DFT results

Within PBEsol+DMFT, FeNiTe [P-3m1, #164] is found to have a maximum long-time d-shell magnetic moment in the paramagnetic phase of 2.270 Bohr magnetons and a largest equal-time local magnetic moment of any d shell of 2.570 Bohr magnetons. VNbCN [C2/m, #12] (at 6 GPa) was studied in PBEsol+DMFT, where its maximum long-time d-shell magnetic moment in the paramagnetic phase equals 0.182 Bohr magnetons, its largest equal-time local magnetic moment of any d shell equals 1.770 Bohr magnetons and its quasiparticle mass enhancement equals 1.236. Within PBEsol+DMFT, Co2Rh4Ni5 [P-1] is found to have a maximum long-time d-shell magnetic moment in the paramagnetic phase of 1.077 Bohr magnetons, a largest equal-time local magnetic moment of any d shell of 1.726 Bohr magnetons and a quasiparticle mass enhancement of 2.110. Within PBEsol+DMFT, Zr2MoSi2 [P4/mbm, #127] (+5.4% shear strain between [110] and [001]) is found to have a maximum long-time d-shell magnetic moment in the paramagnetic phase of 0.098 Bohr magnetons, a largest equal-time local magnetic moment of any d shell of 1.745 Bohr magnetons and a quasiparticle mass enhancement of 1.061. TiIrSi [P-62m] was studied in PBEsol+DMFT, where its maximum long-time d-shell magnetic moment in the paramagnetic phase equals 0.124 Bohr magnetons, its largest equal-time local magnetic moment of any d shell equals 1.591 Bohr magnetons and its quasiparticle mass enhancement equals 1.128. Within PBEsol+DMFT, CoPt2Cu2 [P-3m1, #164] (-1.2% uniaxial strain along [0001]) is found to have a maximum long-time d-shell magnetic moment in the paramagnetic phase of 1.493 Bohr magnetons, a largest equal-time local magnetic moment of any d shell of 1.833 Bohr magnetons and a quasiparticle mass enhancement of 3.465. NiSi2P3 [Imm2] (+3% uniaxial strain along [001], other dimensions held) was studied in PBEsol+DMFT, where its maximum long-time d-shell magnetic moment in the paramagnetic phase equals 0.089 Bohr magnetons, its largest equal-time local magnetic moment of any d shell equals 0.986 Bohr magnetons and its quasiparticle mass enhancement equals 1.294. Within PBEsol+DMFT, Rb2MnBr4 [I4/mmm, #139] (on the lattice of Rb2MnCl4) is found to have a maximum long-time d-shell magnetic moment in the paramagnetic phase of 4.783 Bohr magnetons and a largest equal-time local magnetic moment of any d shell of 4.804 Bohr magnetons. ZrV2S4 [Cm, #8] (on the lattice of ZrV2Se4) was studied in PBEsol+DMFT, where its maximum long-time d-shell magnetic moment in the paramagnetic phase equals 2.932 Bohr magnetons and its largest equal-time local magnetic moment of any d shell equals 3.078 Bohr magnetons. Fe5Pt4Ni4 [I4/m, #87] (at 8 GPa) was studied in PBEsol+DMFT, where its maximum long-time d-shell magnetic moment in the paramagnetic phase equals 2.223 Bohr magnetons and its largest equal-time local magnetic moment of any d shell equals 2.593 Bohr magnetons. Within PBEsol+DMFT, MnCd2 [P4/mmm, #123] (on the lattice of MnAl2) is found to have a maximum long-time d-shell magnetic moment in the paramagnetic phase of 2.362 Bohr magnetons and a largest equal-time local magnetic moment of any d shell of 2.772 Bohr magnetons. HfTiGe [P4/nmm] was studied in PBEsol+DMFT, where its maximum long-time d-shell magnetic moment in the paramagnetic phase equals 0.295 Bohr magnetons, its largest equal-time local magnetic moment of any d shell equals 1.657 Bohr magnetons and its quasiparticle mass enhancement equals 1.233. Sr4Hf3RuO12 [P4/mmm, #123] was studied in PBEsol+DMFT, where its maximum long-time d-shell magnetic moment in the paramagnetic phase equals 1.487 Bohr magnetons, its largest equal-time local magnetic moment of any d shell equals 1.954 Bohr magnetons and its quasiparticle mass enhancement equals 3.824. Co2Al3 [I4/mmm, #139] was studied in PBEsol+DMFT, where its maximum long-time d-shell magnetic moment in the paramagnetic phase equals 0.303 Bohr magnetons, its largest equal-time local magnetic moment of any d shell equals 1.335 Bohr magnetons and its quasiparticle mass enhancement equals 1.600. Within PBEsol+DMFT, Sr2MnWO6 [P21/c, #14] (remark: not the ground state) is found to have a maximum long-time d-shell magnetic moment in the paramagnetic phase of 4.762 Bohr magnetons and a largest equal-time local magnetic moment of any d shell of 4.786 Bohr magnetons. Mg2Fe2Ge2N [C2/m, #12] was studied in PBEsol+DMFT, where its maximum long-time d-shell magnetic moment in the paramagnetic phase equals 0.316 Bohr magnetons, its largest equal-time local magnetic moment of any d shell equals 1.795 Bohr magnetons and its quasiparticle mass enhancement equals 1.381.